We ran RPBE on Ti/Ru(0001) (single adatom, 1.5% biaxial compression) (remark: the same calculation in r2SCAN+rVV10 missed its lab check on metal adatoms) and found that its adatom binding energy relative to the free atom (negative = bound) is -5.545 eV.
We ran r²SCAN+rVV10 on a single Pb adatom on the Rh(110) surface (remark: this method missed its lab check on metal adatoms; the slab's magnetism may be an artefact) and found that its adatom binding energy relative to the free atom (negative = bound) is -5.003 eV.
When a single Ir adatom on the Ag(100) surface is calculated with RPBE (remark: the same calculation in r2SCAN+rVV10 missed its lab check on metal adatoms; functionals disagree on its spin), the adatom binding energy relative to the free atom (negative = bound) is -3.267 eV.